Simulation summary

Formula & Space group & Method & Average volume per atom [A^3/atom] \\
\hline
TaPbS$_{3}$ & #62 & DFT-r2SCAN & 22.1 \\